First-principles data

At the HSE06 level, a Si dangling bond (backed by one Ge, one O and one Si) near the interface of HfO2/SiO2 on Si0.75Ge0.25(001) strained to Si (0.6 Å into the Si0.75Ge0.25 from interface 1, the upper (001) face of Si0.75Ge0.25 against SiO2, total charge +1, reaction: Si-H + H in a bond of the channel → bare Si + H2) (remark: one path at one site in one model; this method missed its lab check) shows an initial state (IS) energy with the zero set at the noninteracting neutral dangling bond, gas-phase H2 and Si0.75Ge0.25 valence-band-edge hole of -0.26 eV, a transition state energy (ETS) with respect to the isolated neutral DB, gaseous H2 and a hole at the Si0.75Ge0.25 valence band edge of 0.59 eV and an energy of the final configuration relative to an isolated uncharged dangling bond, H2 in vacuum and a hole at the valence-band maximum of Si0.75Ge0.25 of -0.16 eV. According to HSE06, a Si dangling bond (backed by two Si and one Ge, a centre of the Pb family) near the interface of SiO2/Si0.75Ge0.25(001) interface with the Si0.75Ge0.25 strained to Si (0.9 Å into the Si0.75Ge0.25 from interface 1, total charge +1, reaction: Si-H + H on an anion → bare Si + H2) (remark: one path at one site in one model; an end point may not be fully relaxed; the reactants have a lower arrangement; this method missed its lab check) has an initial state (IS) energy with the zero set at the noninteracting neutral dangling bond, gas-phase H2 and Si0.75Ge0.25 valence-band-edge hole of -0.26 eV.